DFT results

Compound  Symmetry  Theory  Remark  Formation energy from the elements [eV per atom]  expt.
V3Mo3Sb2  R32  rSCAN  doubtful: it includes the strain energy of another functional's geometry  -0.16  -
triclinic C3H7AsO2  P-1, #2  r2SCAN+D3(BJ)  -  -0.34  -
C16H4Cl4As4  P-1  rVV10  -  0.17  -
hexagonal CSi  P63/mmc, #194  RPA@r2SCAN  -  0.24  CSi (cubic, beta, F-43m): formation enthalpy = -65.3 kJ/mol (298.15 K)